We ran DFT (r2SCAN) on hexagonal La₂Be₂GeSi (P6₃mc) and found that its calculated band-gap energy is 0.00 eV.